DFT results

Task: estimate the PET-OMat-S (machine-learned potential) result for the (11-20) surface of MoNi2Si3 (R3m) (3.7 Å film).
Answer: surface energy 1.56 J m-2

Q: What does HSE06 give for a (11-20)-oriented surface of YRh2PdGa4 (R-3m) (6.3 Å thin film) (remark: doubtful: it includes the strain energy of another functional's geometry)?
A: The surface energy is 1.35 J m-2.

Q: What does optB88-vdW give for a (001)-oriented surface of B19 MoRh (Pmma) (19.1 Å thin film) (remark: doubtful: it includes the strain energy of another functional's geometry)?
A: The surface energy is 2.38 J m-2.

Task: estimate the PBEsol result for a (11-20)-oriented surface of ZnAlAsSe (R3m) (4.0 Å thin film).
Answer: surface energy 0.51 J m-2

Task: estimate the MACE-MPA-0 (machine-learned potential) result for a (010)-oriented surface of cobalt pyrovanadate (C2/m) (8.5 Å thin film).
Answer: surface energy 0.59 J m-2

Q: What does r²SCAN+D3(BJ)+SOC give for the (10-10) surface of Rh2Au3Zn4 (P-3m1) (7.4 Å film) (remark: doubtful: it includes the strain energy of another functional's geometry)?
A: The surface energy is 1.93 J m-2.

Task: estimate the GAM result for a (10-10)-oriented surface of MgYAl4 (P-3m1) (9.5 Å thin film) (remark: doubtful: it includes the strain energy of another functional's geometry).
Answer: surface energy 1.49 J m-2

Task: estimate the LDA result for a (100)-oriented surface of SrAg2GeSi (I4mm) (6.6 Å thin film) (remark: doubtful: it includes the strain energy of another functional's geometry).
Answer: surface energy 1.12 J m-2